Simulation summary

WMoPt2 [Pmmm], on the lattice of WMoRh2; DFT-PBEsol; electronic density of states near the Fermi level (within about 0.2 eV) 0.925 states/eV per atom; direction-averaged Drude plasma frequency 6.014 eV; bulk resistivity × MFP, directional mean 7.014 10⁻¹⁶ Ω m²
hcp Ag [P63/mmc], +6.75% shear strain between [0001] and [11-20]; DFT (LDA); electronic density of states near the Fermi level (within about 0.2 eV) 0.278 states/eV per atom; average band velocity magnitude at EF 13.07 10⁵ m/s; strain energy Es 5.701 meV per atom; shear stress σs 1.900 GPa
Zr₂Ge [I4/mcm]; mBEEF; electronic density of states near the Fermi level (within about 0.2 eV) 0.458 states/eV per atom
V₂RuTa₂N₅ [P3m1]; r²SCAN+SOC; electronic density of states near the Fermi level (within about 0.2 eV) 0.359 states/eV per atom
WZrS₄ [P-6m2]; r²SCAN+SOC; electronic density of states near the Fermi level (within about 0.2 eV) 0.308 states/eV per atom
monoclinic WP₂, (100)-plane biaxial strain: +3%, cell clamped out of plane; DFT (LDA); electronic density of states near the Fermi level (within about 0.2 eV) 0.324 states/eV per atom
FeTa₅ [P4/mmm], under biaxial strain of -1.2% in the (100) plane; HSEsol; electronic density of states near the Fermi level (within about 0.2 eV) 0.740 states/eV per atom; DOS spin polarization near EF 11.59 %; largest single-site spin moment (m_max) 2.324 μ_B; strain energy Es 4.225 meV per atom; average of the two in-plane principal stresses (tension taken as positive) -3.665 GPa
In₂AuPd [Fm-3m], using the PdNiIn₂ cell parameters; DFT-r2SCAN; electronic density of states near the Fermi level (within about 0.2 eV) 0.222 states/eV per atom; average band velocity magnitude at EF 12.71 10⁵ m/s
B4P2NSb [P-4m2]; DFT-r2SCAN; electronic density of states near the Fermi level (within about 0.2 eV) 0.042 states/eV per atom
ordered ScSi₀.₅Ge₀.₅ [Amm2], +3.38% [010]/[001] shear strain; N12-SX; electronic density of states near the Fermi level (within about 0.2 eV) 0.373 states/eV per atom; average band velocity magnitude at EF 6.147 10⁵ m/s
ordered Cs₀.₅Rb₀.₅HgBi [P4mm]; r²SCAN-L; electronic density of states near the Fermi level (within about 0.2 eV) 0.411 states/eV per atom
Ti2WPd3Ge3 [Amm2]; DFT (LDA); electronic density of states near the Fermi level (within about 0.2 eV) 0.758 states/eV per atom
AlRu [P2₁3], using the PtAl cell parameters; DFT-PBEsol; electronic density of states near the Fermi level (within about 0.2 eV) 0.821 states/eV per atom
AuLiPd₂Sc₂ [Amm2]; DFT-PBEsol; electronic density of states near the Fermi level (within about 0.2 eV) 0.656 states/eV per atom; arithmetic mean of the Voigt and Reuss shear moduli 33.09 GPa; aggregate Young's modulus Y (VRH) 89.94 GPa; polycrystalline Poisson's ratio ν (Hill average) 0.359; polycrystalline P-wave velocity 4.244 km/s; shear sound speed (polycrystalline) 1.990 km/s
ZnNbF6 [P312], +2.4% biaxial strain in the (0001) plane; DFT-PBEsol; electronic density of states near the Fermi level (within about 0.2 eV) 1.620 states/eV per atom; strain energy Es 3.199 meV per atom; average of the two in-plane principal stresses (tension taken as positive) 1.417 GPa
Fe₂Y₂CSi₂ [C2/m], 3 GPa; DFT (LDA); electronic density of states near the Fermi level (within about 0.2 eV) 0.461 states/eV per atom
RuWO5 [Amm2]; r²SCAN-L; electronic density of states near the Fermi level (within about 0.2 eV) 0.250 states/eV per atom
Ti₂Hf₂O [P-3m1]; WC; electronic density of states near the Fermi level (within about 0.2 eV) 0.843 states/eV per atom
CuAuYMg [F-43m]; HSE03; electronic density of states near the Fermi level (within about 0.2 eV) 0.607 states/eV per atom; average band velocity magnitude at EF 6.131 10⁵ m/s
Pd₅V [Cmmm]; DFT-HSE06; electronic density of states near the Fermi level (within about 0.2 eV) 0.449 states/eV per atom; DOS spin polarization near EF 34.92 %; largest single-site spin moment (m_max) 1.984 μ_B
WTa₂C₂Si [I4mm]; optB86b-vdW; electronic density of states near the Fermi level (within about 0.2 eV) 0.433 states/eV per atom
Bi₂CuRuO₆ [R3]; PBEsol+SOC (remark: not the ground state); electronic density of states near the Fermi level (within about 0.2 eV) 0.595 states/eV per atom; largest single-site spin moment (m_max) 0.704 μ_B; maximum magnitude of the site-projected orbital moment 0.026 μ_B
V2AlC [R-3m]; DFT-HSE06; electronic density of states near the Fermi level (within about 0.2 eV) 0.648 states/eV per atom; average band velocity magnitude at EF 3.180 10⁵ m/s
RhCa₂ [I4/mcm]; DFT-PBEsol; electronic density of states near the Fermi level (within about 0.2 eV) 0.579 states/eV per atom; arithmetic mean of the Voigt and Reuss shear moduli 22.48 GPa; aggregate Young's modulus Y (VRH) 58.39 GPa; C11 83.02 GPa; C12 39.80 GPa; C13 25.90 GPa